First-principles data

| Formula | System | Theory | Remark | ¹¹⁵In quadrupolar coupling constant C_Q [MHz] |
|---|---|---|---|---|
| a-InGaZnO$_{4}$ obtained at a quenching rate of 3 K ps⁻¹ | In atom (bonded to 5 O at 2.02 to 2.18 Å), defect-free, quenched sample 8 | LAK on r2SCAN geometries | such values missed their lab check, which had only other elements; a learned potential made the glass | 346 |